Computed values

CH3F in P21/c, at p = 2 GPa | GW (G0W0@r2SCAN) (remark: doubtful: the cells may differ in a second way, such as a distortion that only some of them made, so their differences needn't come from the stated change) | calculated lowest direct bandgap 11.57 eV